Computed values

DFT-PBEsol gives a (100) slab of Ni5Ge (ca. 11 Å thick, outermost nickel exchanged for palladium) an average DOS within approximately ±0.2 eV of the Fermi level of 1.147 states/eV per atom, a spin polarisation near the Fermi level of -34.63 % and a maximum site-projected spin moment of 0.304 Bohr magnetons.
DFT-PBEsol gives a (11-20)-oriented surface of Ru2Ni3Cu2 in R-3m (3.9 Å slab) a surface energy per unit area of 2.55 J/m2.
hybrid DFT (HSE06) predicts that zinc-blende BeSe has a calculated largest spacing between adjacent energy levels near the Fermi level of 3.505 eV and a calculated energy gap between occupied and unoccupied states of 3.505 eV. Experimentally, it has a band gap of 4.3 eV (adamantine, 300 K).
SOGGA predicts that Ge at the C position (Ge_C) (site 3 of 3) in Y4C5 in Pbam (site fraction 1/20) has an average DOS within approximately ±0.4 eV of the Fermi level of 0.327 states/eV per atom.
DFT-PBEsol gives HfZrSi4 in P-1 an average DOS within approximately ±0.4 eV of the Fermi level of 0.276 states/eV per atom, a shear modulus (VRH average) of 102.1 GPa, a VRH-averaged elastic modulus E of 245.4 GPa, a max. Γ phonon freq. (computed cell) of 445.3 cm^-1, a mixing energy relative to HfSi2 and ZrSi2 in the Cmcm structure of -0.242 meV per atom and a Poisson's ratio (Hill) of 0.202.
rev-vdW-DF2 predicts that In3SeF7 in P3m1 has a cell volume per atom of 20.8 Å^3/atom.
hybrid DFT (HSE06) predicts that the (100) surface of CaCuSn in P4/nmm (4.4 Å film) (remark: doubtful: it includes the strain energy of another functional's geometry) has a surface energy per unit area of 0.80 J/m2.
BEEF-vdW gives a neutral Al vacancy (V_Al) (site 5 of 8) in Al8PAs5Sb2 in Cm (32-atom simulation cell, with respect to the elemental phases) (remark: doubtful: it includes the strain energy of another functional's geometry) an energy of formation of 2.24 eV.
HSE12+SOC gives a (10-10)-oriented surface of PbSe in P63/mmc (7.3 Å slab) a calculated smallest direct gap of 1.070 eV. As measured, bulk PbSe (rocksalt, Fm-3m) has a smallest direct gap of 0.29 eV (300 K).
MACE-MPA-0+D3(BJ) (machine-learned potential) predicts that Zr2N2O in C2/m has a cell volume per atom of 13.9 Å^3/atom.
DFT (LDA) predicts that Fe4Co8In3Ga in Pm-3m (remark: doubtful: it includes the strain energy of another functional's geometry) has a heat of formation of 0.03 eV/atom.
WC predicts that a (11-20)-oriented surface of PdNiSn2 in P-3m1 (8.0 Å slab) has an average DOS within approximately ±0.2 eV of the Fermi level of 0.646 states/eV per atom.
SevenNet-0 (machine-learned potential) predicts that Na3TaS4 in I-42m has a cell volume per atom of 28.8 Å^3/atom.
optB88-vdW predicts that Mn at the Ni position (Mn_Ni) (site 3 of 4) in Ca3Ni8In in R3m (12.5% Mn doping) has an average DOS within approximately ±0.4 eV of the Fermi level of 0.742 states/eV per atom, a spin polarisation near the Fermi level of -9.12 %, a net spin magnetic moment per cell of 3.93 Bohr magnetons and a maximum site-projected spin moment of 3.129 Bohr magnetons.
DFT-PBEsol predicts that Si at the Ge position (Si_Ge) in Zr4AuGe in P4/mcc (site fraction 1/4) has a substitution energy of -0.12 eV.
r²SCAN+D3(BJ) gives BaPdIn in P-62m a calculated E_g of 0.00 eV.